Simulation summary

We ran ωB97X-D3(BJ) on gaseous Ni(iPr-amd)⁺ (triplet, cation of: (N,N'-diisopropylacetamidinato)nickel) and found that its smallest nickel–nitrogen internuclear separation (central atom to ligand) is 1.895 Å, its longest Ni(center)–N(ligand) distance is 1.901 Å and its N-Ni-N bond angle is 70 deg.
When gaseous Ni(NH2)2⁺ (doublet, cation of: diamidonickel) is calculated with ωB97X-D3(BJ) (remark: a ground state's spin is unsure), the smallest nickel–nitrogen internuclear separation (central atom to ligand) is 1.772 Å, the longest Ni(center)–N(ligand) distance is 1.867 Å and the N-Ni-N bond angle is 180 deg.